{"formula": "CaPdF4", "sg": "I4/mcm", "xc": "HSE", "computed least direct gap [eV]": 3.43}